{"compound": "a-InGaZnO4 obtained at a quenching rate of 3 K ps⁻¹", "system": "O atom (bonded to 1 In, 1 Ga and 2 Zn; 2.95 Å from the defect) at an O vacancy holding one H (charge +1; as H on metal; the missing O was bonded to 1 In, 1 Ga and 2 Zn; nearest metals Zn at 1.8 Å, In at 2.2 Å, Zn at 2.3 Å, Zn at 3.0 Å and Ga at 3.1 Å)", "method": "DFT (r2SCAN)", "remark": "not checked against measurements; a learned potential made the glass; without the cell's charged background, about 0.2 eV higher per unit of positive charge; with the core hole its sign may differ", "initial-state O 1s binding-energy shift (relative to its element's mean in the defect-free film) [eV]": 0.18, "initial-state O 1s binding-energy shift (relative to the same atom without the defect) [eV]": 0.06}